Task: estimate the PBEsol result for HfO2: monoclinic HfO2 with 2 Al added, and 2 Hf and 1 O removed, structure 0f2a97.
Answer: E − E_initial -0.43 eV